PBEsol predicts that AgNCO (R3m) has a density of 4.269 g cm⁻³, a mean NN distance of 1.486 Å, a unit-cell parameter a of 3.644 Å, a unit cell dimension c of 15.21 Å and an average of the 6 shortest interatomic distances from the Ag site of 2.504 Å.
PBEsol predicts that TiGeO4 (I41/amd) has a density of 4.885 g cm⁻³, a unit-cell parameter a of 6.346 Å, a unit cell dimension c of 6.228 Å and an average of the 8 shortest interatomic distances from the Ti site of 2.106 Å.